Simulation summary

Formula	Symmetry	System	Functional	Remark	Result
cubic Y4PtGa12	#229	substitutional tin impurity at the gallium site (SnGa) (12-fold site), 1 in 24	BEEF-vdW	doubtful	density of states within about 0.4 eV of the Fermi level 0.305 states/eV per atom
Au3AgSn3	R-3	-	r2SCAN+SOC	-	density of states within about 0.4 eV of the Fermi level 0.342 states/eV per atom
rhombohedral Ti3Nb2Al2C3	#160	substitutional zirconium impurity at the niobium site (ZrNb) (site 2 of 2), 16.7% Zr	DFT (PBEsol)	-	density of states within about 0.4 eV of the Fermi level 0.353 states/eV per atom
cubic MgLaCuZn	#216	neutral copper-on-magnesium antisite defect (CuMg), 32-atom cell	rMS-RPBEl	-	density of states within about 0.4 eV of the Fermi level 0.561 states/eV per atom
rhombohedral Zr2IrCo	#166	neutral vacancy on the iridium sublattice (VIr), 32-atom cell	r2SCAN+rVV10	-	density of states within about 0.4 eV of the Fermi level 0.544 states/eV per atom; net spin moment of the cell 0.000 μB; largest spin moment on one atom 1.714 μB
cubic La6In2NF	#225	-	r2SCAN+SOC	-	density of states within about 0.4 eV of the Fermi level 0.692 states/eV per atom
Ir3Ge	I4/mcm	neutral Ge vacancy, 32-atom cell	HSE06 hybrid DFT	-	density of states within about 0.4 eV of the Fermi level 0.508 states/eV per atom
hexagonal WAl5	#182	-	rev-vdW-DF2	-	density of states within about 0.4 eV of the Fermi level 0.189 states/eV per atom
trigonal VCo2NiSi5	#156	substitutional germanium impurity at the silicon site (Ge_Si) (site 1 of 5), 1 in 20	HSE06 hybrid DFT	-	density of states within about 0.4 eV of the Fermi level 0.178 states/eV per atom
trigonal Pd4Ag5Sn3	#156	-	BEEF-vdW	-	density of states within about 0.4 eV of the Fermi level 0.366 states/eV per atom
tetragonal Ti2Co3Ni4Al5	#99	substitutional lithium impurity at the nickel site (LiNi) (site 3 of 4), 12.5% Li	DFT (PBEsol)	-	density of states within about 0.4 eV of the Fermi level 0.683 states/eV per atom
V10Ge7	P-31m	neutral Ge interstitial, 34-atom cell	DFT-LDA	-	density of states within about 0.4 eV of the Fermi level 0.850 states/eV per atom
hexagonal SrGaSi	#187	substitutional indium impurity at the gallium site (InGa), 1 in 8	r2SCAN meta-GGA	-	density of states within about 0.4 eV of the Fermi level 0.337 states/eV per atom
tetragonal YTi2Al4	#139	-	DFT-LDA	-	density of states within about 0.4 eV of the Fermi level 0.955 states/eV per atom
Y8Si5As	I-4	neutral Y vacancy (site 1 of 2), 28-atom cell	r2SCAN meta-GGA	-	density of states within about 0.4 eV of the Fermi level 0.323 states/eV per atom
AgCuS6	P-1	-	r2SCAN meta-GGA	-	density of states within about 0.4 eV of the Fermi level 0.285 states/eV per atom
CdI2-type HfTe2	-	substitutional tin impurity at the tellurium site (SnTe), 1 in 18	DFT-LDA	-	density of states within about 0.4 eV of the Fermi level 0.371 states/eV per atom
tetragonal ordered SrAg2In1.5Al0.5	#115	neutral vacancy on the indium sublattice (VIn) (4-fold site), 30-atom cell	r2SCAN meta-GGA	-	density of states within about 0.4 eV of the Fermi level 0.487 states/eV per atom
Sc3Hf5N8	R-3m	-	DFT-LDA	-	density of states within about 0.4 eV of the Fermi level 0.258 states/eV per atom
trigonal Y2Pt3PdGa2	#156	neutral vacancy on the platinum sublattice (VPt) (next to 3 Ga, 4 Pt and 4 Y), 32-atom cell	r2SCAN meta-GGA	-	density of states within about 0.4 eV of the Fermi level 0.485 states/eV per atom
orthorhombic WHg2TlF6	#71	substitutional chlorine impurity at the fluorine site (ClF) (site 1 of 2), 1 in 18	r2SCAN meta-GGA	-	density of states within about 0.4 eV of the Fermi level 0.770 states/eV per atom
monoclinic Zr6N	#12	substitutional arsenic impurity at the nitrogen site (AsN), 1 in 4	optPBE-vdW	-	density of states within about 0.4 eV of the Fermi level 0.999 states/eV per atom
triclinic Sr2Ca3Pd2	#2	-	r2SCAN+D3(BJ)+SOC	-	density of states within about 0.4 eV of the Fermi level 0.548 states/eV per atom
orthorhombic RuNi3Si8	#69	substitutional indium impurity at the silicon site (InSi), 1 in 16	optB88-vdW	-	density of states within about 0.4 eV of the Fermi level 0.269 states/eV per atom